Simulation summary

DD-RSH-CAM gives an interstitial Mn atom (Mn_i) in ordered Sc0.125Al0.875N in Cm, No. 8 (ordered phase of the alloy) a shortest Mn–N separation, defect charge +4 of 1.82 Å, a shortest Mn–N separation, defect charge +3 of 1.84 Å, a shortest Mn–N separation, defect charge +2 of 2.00 Å and a shortest Mn–N separation, defect charge -1 of 1.92 Å.